First-principles data

Within HSE06-D3(BJ)//r2SCAN+rVV10, the reaction C2H2(g) → C2H2* (addition to dangling bonds; one C atom bonds to each site) at neighbouring atoms of two dimers in one row (bare Si and bare Si) on clean Si(001)-2×1 (2.36 nm² cell) (remark: not checked against measurements) is found to have an E_ads before reaction (negative = bound) of -0.74 eV.